## CdZnTe2 [R3m], under biaxial strain of -2% in the (0001) plane
PBE+rVV10L results
electron effective mass: 0.06 m_e

## CsMgI3 [P63/mmc]
r2SCAN+rVV10 results
electron effective mass: 0.58 m_e

## LaLuAl2O6 [R32]
r²SCAN results
electron effective mass: 1.58 m_e

## BiCl3, nanosheet, uniaxial strain ε_yy = +0.8%, y in-plane and ⊥ shortest lattice vector
revPBE results
electron effective mass: 0.84 m_e

## InAlN2 [Pmn21], under biaxial strain of +1.5% in the (001) plane
PBE results
electron effective mass: 0.16 m_e

## CdMgSSe [P3m1], +1% biaxial strain in the (11-20) plane
PBEsol results
electron effective mass: 0.16 m_e

## In2GaAl3Sb6 [Cm]
LDA results
electron effective mass: 0.06 m_e

## PbO [Cmce]
rev-vdW-DF2 results
electron effective mass: 0.28 m_e

## Hf2ZrSiS8 [Cm]
PBE results
electron effective mass: 0.56 m_e

## ScGe2SbTe5 [P3m1], under biaxial strain of -1.2% in the (0001) plane
rev-vdW-DF2 results
remark: doubtful
electron effective mass: 0.47 m_e

## PbFCl [P63/mmc], +1% strain applied along the [0001] axis
PBEsol results
remark: doubtful
electron effective mass: 0.58 m_e

## Li5Cl4Br [I4/mmm]
LDA (VWN) results
electron effective mass: 0.44 m_e

## Ga5AlPAs5 [P3m1], +1.5% strain applied along the [1-100] axis
PBE results
electron effective mass: 0.04 m_e

## Sn5O6 [P21/c], +2.4% uniaxial strain along [001]
rev-vdW-DF2 results
electron effective mass: 0.66 m_e

## InBN2 [P3m1]
LDA results
electron effective mass: 0.21 m_e

## ZrSi2O6 [C2], +2% strain applied along the [100] axis
PBE results
electron effective mass: 0.71 m_e

## GeSb2Te4, nanosheet, strained +0.75% along both in-plane axes
PBE results
remark: doubtful: the gap is so narrow that the bands may be inverted
electron effective mass: 0.09 m_e

## ZnLa2O4 [I4/mmm]
PBEsol results
electron effective mass: 0.56 m_e

## Ge2S3Se, sheet
PBEsol results
remark: doubtful: the gap is so narrow that the bands may be inverted
electron effective mass: 0.27 m_e

## Al8AsPSb6 [Amm2]
mBJ results
electron effective mass: 0.27 m_e

## ZnSnO3 [C2/m], +1% strain applied along the [010] axis
PBEsol results
electron effective mass: 0.17 m_e

## Ge2SSe [P21/m]
PW91 results
electron effective mass: 0.25 m_e

## La2YLuO6 [Pm], -3.6% [010] uniaxial strain, lateral dimensions fixed
PBE results
electron effective mass: 1.50 m_e

## WO3 [Cmcm], +2.4% strain applied along the [001] axis
PBE results
electron effective mass: 0.33 m_e
experimental value: unstrained WO3 (P21/c): electron mass = 0.9 m_e (298 K, approximate value)